With PET-OMat-S (machine-learned potential), we obtain for Sc$_2$VN$_3$ in P$\bar{3}$m1 a B$_0$ of 216 GPa.
With DFT-PBE, we obtain for AlAg$_3$ in Pm$\bar{3}$m a B$_0$ of 96 GPa.